DFT results

ordered Ga0.5Al0.5Bi in P-4m2, tetragonal, [100]–[001] shear strain: +1.5%
functional: PBE
remark: without LO-TO splitting
top zone-centre optical mode: 273 cm-1

TiNbC2 in P4/mmm, tetragonal
functional: PBE
⟨ρλ⟩ (orientational average): 9.642 10⁻¹⁶ Ω m²
ρλ perpendicular to the c-axis: 9.770 10⁻¹⁶ Ω m²
ρλ product along [001]: 9.393 10⁻¹⁶ Ω m²
Hill-averaged Poisson ratio: 0.200
polycrystalline longitudinal sound velocity: 9.348 km s⁻¹
transverse acoustic velocity vT in polycrystalline form: 5.725 km s⁻¹